Calculated properties

ordered Hf0.25Ti0.75O2(011) slab [P2/c] / r²SCAN+U / ionization energy: 7.65 eV
Sc3Ir2In3(21-30) slab [P-62m] / r²SCAN / surface energy: 1.39 J/m²
Fe5Ni2 [I4/mmm] / r²SCAN / magnetic moment: 2.18 μB per atom
Li2ZnSnTe4 [I-42m] / r²SCAN+rVV10 / formation energy: -0.63 eV per atom
Fe4CoGa [P4/mmm] / r²SCAN / magnetic moment: 2.04 μB per atom
PuTl7 [Fm-3m] / r²SCAN / formation energy: -0.08 eV per atom
Co2RhS4(110) slab [Imma] / r²SCAN / surface energy: 0.95 J/m²
delafossite LaCuO2 [R-3m] / r²SCAN+U / bulk modulus: 107 GPa; vs lab value: bulk modulus = 154 GPa (delafossite, rhombohedral, powder, high-pressure XRD)
ordered CdTe0.25Se0.75 [Pmm2] / HSE / calculated least direct gap: 1.28 eV
BaAl4S7 [Pmn21] / G0W0 from r²SCAN, before the exciton / calculated band gap by G0W0, before the exciton: 5.07 eV
Rb2NaAlO3 [C2/m] / r²SCAN+rVV10 / formation energy: -2.17 eV per atom
wurtzite-derived Zn3MoN4 / the RPA on formation and cohesion (on r²SCAN's orbitals) / cohesive energy by the RPA: 3.82 eV per atom / formation energy by the RPA: -0.22 eV per atom